Li₅RuO₅ (lithium ruthenium oxide) (space group C2/m)
functional: DFT-r2SCAN
energy above the convex hull: 5 meV atom⁻¹
cohesive energy per atom: 4.43 eV per atom
calculated density: 3.54 g/cm3

Ca₂MnCl₆ (calcium manganese chloride) (space group Pnnm)
functional: r2SCAN+U+rVV10
energy above the convex hull: 16 meV atom⁻¹
calculated density: 2.45 g/cm3